trigonal Ba3O2P2Se6 (No. 164) was studied in MACE-MPA-0 (machine-learned potential), where its elastic stiffness constant C11 equals 28.41 GPa, its elastic stiffness constant C12 equals 27.97 GPa, its elastic stiffness constant C13 equals 22.69 GPa, its elastic stiffness constant C33 equals 72.29 GPa and its elastic stiffness constant C44 equals 11.90 GPa. Within optB88-vdW, rhombohedral AgCl3 (No. 166) is found to have an elastic stiffness constant C11 of 28.14 GPa, an elastic stiffness constant C12 of 22.49 GPa, an elastic stiffness constant C13 of 38.10 GPa, an elastic stiffness constant C33 of 108.8 GPa and an elastic stiffness constant C44 of -5.05 GPa. Within PBEsol, trigonal Al2AuPd (No. 164) (remark: doubtful: the cell is unstable against strain in DFT) is found to have an elastic stiffness constant C11 of 112.1 GPa, an elastic stiffness constant C12 of 131.8 GPa, an elastic stiffness constant C13 of 106.2 GPa and an elastic stiffness constant C44 of 60.67 GPa. Within r²SCAN, rhombohedral Br3InK (No. 148) (lattice fixed to that of KInCl3) is found to have an elastic stiffness constant C11 of 46.54 GPa, an elastic stiffness constant C12 of 42.05 GPa, an elastic stiffness constant C13 of 29.02 GPa, an elastic stiffness constant C33 of 20.80 GPa and an elastic stiffness constant C44 of -19.37 GPa. tetragonal GeMgO2 (No. 107) was studied in LDA (remark: doubtful: the cell is unstable against strain in DFT), where its elastic stiffness constant C11 equals 98.47 GPa, its elastic stiffness constant C12 equals 120.4 GPa, its elastic stiffness constant C13 equals 39.29 GPa, its elastic stiffness constant C33 equals 104.7 GPa and its elastic stiffness constant C44 equals 13.86 GPa. Within r²SCAN, tetragonal AgAuTi (No. 107) (remark: doubtful: the cell is unstable against strain in DFT) is found to have an elastic stiffness constant C11 of 152.4 GPa, an elastic stiffness constant C12 of 160.5 GPa, an elastic stiffness constant C13 of 105.4 GPa, an elastic stiffness constant C33 of 223.2 GPa and an elastic stiffness constant C44 of 72.12 GPa. tetragonal CdCu2S4 (No. 88) was studied in SevenNet-l3i5 (machine-learned potential) (remark: doubtful: it relaxed to a cell whose proportions differ from the given one's by over 8%), where its elastic stiffness constant C11 equals 86.71 GPa, its elastic stiffness constant C12 equals 49.95 GPa, its elastic stiffness constant C13 equals 47.92 GPa, its elastic stiffness constant C33 equals 104.2 GPa and its elastic stiffness constant C44 equals -13.60 GPa. trigonal AuCu3InPd (No. 156) was studied in PET-OMat-S (machine-learned potential), where its elastic stiffness constant C11 equals 185.6 GPa, its elastic stiffness constant C12 equals 105.6 GPa, its elastic stiffness constant C13 equals 79.53 GPa, its elastic stiffness constant C33 equals 207.6 GPa and its elastic stiffness constant C44 equals 17.18 GPa.